Computed values

[r2SCAN meta-GGA] RhZr23N12 [#25], without spin polarization: density = 6.85 g/cm³, cohesive energy = 6.70 eV/atom, states at Fermi level = 0.432 per eV per atom
[r2SCAN meta-GGA] Ti3Pb [#194]: density = 7.66 g/cm³, energy above competing phases = -8 meV/atom, cohesive energy = 4.36 eV/atom, states at Fermi level = 0.74 per eV per atom